First-principles data

* ordered Mg$_{0.5}$Zn$_{0.5}$O (space group Pmc2$_{1}$), Be$_{Zn}$ defect, atomically ordered alloy: r²SCAN Bader charge on Be for defect charge state q = 0 1.77 e
* zinc tin oxide (Zn$_{2}$SnO$_{4}$) (space group P4$_{1}$22), Be$_{Sn}$ defect: r²SCAN (remark: this charge state isn't settled) Bader charge on Be for defect charge state q = +2 1.76 e, Bader charge on Be for defect charge state q = +1 1.76 e, Bader charge on Be for defect charge state q = -1 1.76 e, Bader charge on Be for defect charge state q = -2 1.76 e